## monoclinic HfO2, Al-Al pair (Al_Hf–Al_Hf), net spin 1 μB at charge -1 and 0 μB at charge -2, in a metastable form at charge -1
HSE results
remark: one charge is never the lowest (negative U); such energies were too low in their lab check
classical (Franck-Condon) emission energy for radiative electron capture at charge -1: 2.99 eV

## 4H-SiC, B-Mg pair (B_Si–Mg_Si), on the quasi-cubic site of Si and the quasi-cubic site of Si, net spin 2 μB at charge +1 and 3 μB at charge 0
DD-r2SCAN results
remark: the spin is unsure; a lower electronic state was found; such values missed their lab check
classical (Franck-Condon) emission energy for radiative electron capture at charge +1: 2.43 eV
vertical absorption energy for exciting a valence band electron to the defect at charge +1: 1.07 eV

## monoclinic ZrO2 [P21/c], C on O's site, on the O site with 3 Zr neighbours at a mean 2.09 Å, net spin 0 μB at charge +4 and 1 μB at charge +3
r²SCAN results
remark: it has rearranged away from the named sites; such energies were too low in their lab check
classical (Franck-Condon) emission energy for radiative electron capture at charge +4: 1.26 eV
E_abs for electron photoemission to the conduction band from q = +3 (vertical): 3.53 eV